Calculated properties

compound	system	theory	remark	result
isolated neutral Se–Pt diatomic system	energetically lowest electronic state obtained	scalar-relativistic r2SCAN	-	energy spacing of the two most stable electronic configurations identified at an interatomic distance of 0.35 Å 0.05 eV; energy spacing of the two most stable electronic configurations identified at an interatomic distance of 1 Å 0.64 eV; energy spacing of the two most stable electronic configurations identified at an interatomic distance of 1.1 Å 0.95 eV; energy spacing of the two most stable electronic configurations identified at an interatomic distance of 1.2 Å 0.95 eV; energy spacing of the two most stable electronic configurations identified at an interatomic distance of 1.3 Å 0.95 eV; energy spacing of the two most stable electronic configurations identified at an interatomic distance of 1.4 Å 0.95 eV
As DB (AsGaIn back-bonded) near Al2O3/In0.5Ga0.5As(001) with As termination	1.3 Å into the In0.5Ga0.5As from interface 1, the upper As-terminated (001) face of In0.5Ga0.5As against Al2O3, total charge 0, reaction: As-H + HF → As-F + H2	RPBE	one path at one site in one model; an end point may not be fully relaxed; not checked against measurements	E_FS relative to isolated neutral passivated site + HF(g) 0.55 eV; energy of the separated products relative to the separated reactants -0.09 eV